DFT results

formula  space group  case  functional  remark  result
Al2CS  I-42d  Zn-on-Al substitution (ZnAl)  r2SCAN, against HSE06's band edges  -  acceptor level position above E_v 1.01 eV; ionization energy of the deepest defect level, measured from the nearer band edge 1.01 eV; defect-related photoluminescence (PL) peak energy 1.15 eV; classical capture barrier 0.93 eV
Ba3Y2O6  I4/mmm  Mg on Y's site  r2SCAN, against HSE06's band edges  -  acceptor level position above E_v 0.91 eV; ionization energy of the deepest defect level, measured from the nearer band edge 0.91 eV; defect-related photoluminescence (PL) peak energy 1.88 eV; classical capture barrier 0.74 eV
YNbO8Se2  Cmce  Al-on-Se substitution (AlSe)  r2SCAN, against HSE06's band edges  -  acceptor level position above E_v 0.83 eV; ionization energy of the deepest defect level, measured from the nearer band edge 0.83 eV; defect-related photoluminescence (PL) peak energy 1.73 eV; classical capture barrier 0.58 eV
CdAg2SiTeSe3  Cm  F interstitial (F_{i})  a hydrogen-like model (on r2SCAN+rVV10's band mass)  a hydrogen-like estimate  acceptor level position above E_v 0.10 eV; ionization energy of the deepest defect level, measured from the nearer band edge 0.10 eV
barium yttrium oxide (Ba2Y2O5)  C2/m  Ca-on-Y substitution (CaY)  r2SCAN, against HSE06's band edges  -  acceptor level position above E_v 0.99 eV; ionization energy of the deepest defect level, measured from the nearer band edge 0.99 eV
Cu2CdGeTeS3  Cm  Sb on S's site  r2SCAN, against HSE06's band edges  -  acceptor level position above E_v 0.98 eV; ionization energy of the deepest defect level, measured from the nearer band edge 0.22 eV
β-lead monoxide  -  Rb-on-Pb substitution (RbPb)  r2SCAN+rVV10, against HSE06's band edges  -  acceptor level position above E_v 0.56 eV; ionization energy of the deepest defect level, measured from the nearer band edge 0.56 eV
CuAu-ordered InGaSb2  P-4m2  Zn on In's site  a hydrogen-like model (on r2SCAN+rVV10's band mass)  a hydrogen-like estimate  acceptor level position above E_v 0.02 eV; ionization energy of the deepest defect level, measured from the nearer band edge 0.02 eV
TeSe  P1  O interstitial (O_{i})  r2SCAN+rVV10, against HSE06's band edges  -  acceptor level position above E_v 0.95 eV; ionization energy of the deepest defect level, measured from the nearer band edge 0.06 eV
Zn2TeSe  P-4m2  Sb-on-Te substitution (SbTe)  r2SCAN+rVV10, against HSE06's band edges  -  acceptor level position above E_v 0.66 eV; ionization energy of the deepest defect level, measured from the nearer band edge 0.66 eV
cubic perovskite strontium metasilicate  -  B-on-Si substitution (BSi)  r2SCAN, against HSE06's band edges  -  acceptor level position above E_v 1.12 eV; ionization energy of the deepest defect level, measured from the nearer band edge 1.12 eV
K2NiF4-type Ca2GeO4  I4/mmm  Ga on Ge's site  r2SCAN, against HSE06's band edges  -  acceptor level position above E_v 1.01 eV; ionization energy of the deepest defect level, measured from the nearer band edge 1.01 eV
beryllium telluride  F-43m  Cu-on-Be substitution (CuBe)  r2SCAN, against HSE06's band edges  -  acceptor level position above E_v 0.38 eV; ionization energy of the deepest defect level, measured from the nearer band edge 0.38 eV
Ag2Ga2SeS3  C2  Mn on Ga's site  r2SCAN, against HSE06's band edges  -  acceptor level position above E_v 0.76 eV; ionization energy of the deepest defect level, measured from the nearer band edge 0.76 eV
Ga3CuAs2Te2  P-4m2  Zn-on-Ga substitution (ZnGa)  a hydrogen-like model (on r2SCAN+rVV10's band mass)  a hydrogen-like estimate  acceptor level position above E_v 0.04 eV; ionization energy of the deepest defect level, measured from the nearer band edge 0.04 eV
barium strontium oxide (BaSr2O3)  P-3m1  K-on-Sr substitution (KSr)  r2SCAN, against HSE06's band edges  -  acceptor level position above E_v 0.86 eV; ionization energy of the deepest defect level, measured from the nearer band edge 0.86 eV
strontium oxide (SrO3)  Aea2  Cs-on-Sr substitution (CsSr)  r2SCAN, against HSE06's band edges  -  acceptor level position above E_v 1.53 eV; ionization energy of the deepest defect level, measured from the nearer band edge 1.53 eV
magnesium zinc nitride (Mg8ZnN6)  P63/mcm  Na-on-Zn substitution (NaZn)  r2SCAN, against HSE06's band edges  -  acceptor level position above E_v 0.96 eV; ionization energy of the deepest defect level, measured from the nearer band edge 0.96 eV
SiTeS  P21/c  Bi on Si's site  r2SCAN+rVV10, against HSE06's band edges  -  acceptor level position above E_v 0.93 eV; ionization energy of the deepest defect level, measured from the nearer band edge 0.93 eV
Bi4O4Se3  Amm2  N-on-O substitution (NO)  a hydrogen-like model (on r2SCAN's band mass)  a hydrogen-like estimate  acceptor level position above E_v 0.00 eV; ionization energy of the deepest defect level, measured from the nearer band edge 0.00 eV
magnesium cadmium telluride (Mg4CdTe5)  P3m1  Ag-on-Cd substitution (AgCd)  r2SCAN+rVV10, against HSE06's band edges  -  acceptor level position above E_v 0.91 eV; ionization energy of the deepest defect level, measured from the nearer band edge 0.91 eV
germanium(IV) nitride  P31c  In-on-Ge substitution (InGe)  r2SCAN, against HSE06's band edges  -  acceptor level position above E_v 0.86 eV; ionization energy of the deepest defect level, measured from the nearer band edge 0.86 eV; defect-related photoluminescence (PL) peak energy 2.21 eV; classical capture barrier 1.66 eV
strontium platinum titanium oxide (Sr2PtTiO6)  I4/m  F interstitial (F_{i})  r2SCAN, against HSE06's band edges  -  acceptor level position above E_v 0.54 eV; ionization energy of the deepest defect level, measured from the nearer band edge 0.54 eV
β-Ga2Se3  Cc  P on Se's site  r2SCAN, against HSE06's band edges  -  acceptor level position above E_v 0.59 eV; ionization energy of the deepest defect level, measured from the nearer band edge 0.59 eV; defect-related photoluminescence (PL) peak energy 1.08 eV; classical capture barrier 0.68 eV
gallium aluminum phosphide (Ga7AlP8)  F-43m  Zn-on-Al substitution (ZnAl)  a hydrogen-like model (on r2SCAN's band mass)  a hydrogen-like estimate  acceptor level position above E_v 0.07 eV; ionization energy of the deepest defect level, measured from the nearer band edge 0.07 eV
Ge4SeS3  P-1  Ag-on-Ge substitution (AgGe)  a hydrogen-like model (on r2SCAN+rVV10's band mass)  a hydrogen-like estimate  acceptor level position above E_v 0.04 eV
Sc2GeSe4  Fd-3m  Mg-on-Sc substitution (MgSc)  a hydrogen-like model (on r2SCAN+rVV10's band mass)  a hydrogen-like estimate  acceptor level position above E_v 0.01 eV; ionization energy of the deepest defect level, measured from the nearer band edge 0.01 eV
lithium zinc oxide (Li6ZnO4)  P42/nmc  Li vacancy defect (VLi)  r2SCAN+rVV10, against HSE06's band edges  -  acceptor level position above E_v 1.33 eV; ionization energy of the deepest defect level, measured from the nearer band edge 1.33 eV
keatite (silicon dioxide)  P43212  Al-on-Si substitution (AlSi)  r2SCAN, against HSE06's band edges  -  acceptor level position above E_v 2.75 eV; ionization energy of the deepest defect level, measured from the nearer band edge 2.75 eV
Cd2SnSiP4  I-4  Ga on Sn's site  a hydrogen-like model (on r2SCAN's band mass)  a hydrogen-like estimate  acceptor level position above E_v 0.03 eV; ionization energy of the deepest defect level, measured from the nearer band edge 0.03 eV
wurtzite aluminum nitride  -  Zn-on-Al substitution (ZnAl)  r2SCAN, against HSE06's band edges  -  acceptor level position above E_v 1.30 eV; ionization energy of the deepest defect level, measured from the nearer band edge 1.30 eV; defect-related photoluminescence (PL) peak energy 3.77 eV; classical capture barrier 6.72 eV
zinc-blende ZnO  -  N-on-O substitution (NO)  r2SCAN, against HSE06's band edges  -  acceptor level position above E_v 1.61 eV; ionization energy of the deepest defect level, measured from the nearer band edge 0.79 eV